DFT results

Crystal & Symmetry & Case & Theory & Theoretical band gap [eV] \\
\hline
GeSb$_2$Se$_4$ & - & 2D form & HSE06@PBE & 0.49 \\
ordered TiTa$_{0.5}$Nb$_{0.5}$Ru$_2$ & P4/mmm, tetragonal & +2.4% equibiaxial strain in (001), other strain components zero & DFT-PBEsol & 0.00 \\
Au$_3$Cu$_3$Ge$_2$Li$_4$ & Cm, monoclinic & (010)-plane biaxial strain: +1.2% & DFT-PBE & 0.00 \\
C$_2$NbZr & P4/mmm, tetragonal & - & DFT-PBE & 0.00 \\
Ge$_3$O$_8$Ti & Immm, orthorhombic & - & hybrid DFT (HSE06) & 3.37 \\
CrNbS2Se2 & P2/m & - & vdW-DF2 & 0.00 \\
Ca2H3NO6 & P-62m & - & GW (G₀W₀@PBE) & 6.28 \\
AlLa$_2$O$_6$Sc & P4/mmm, tetragonal & under 1.5 GPa pressure & hybrid DFT (HSE06) & 4.37 \\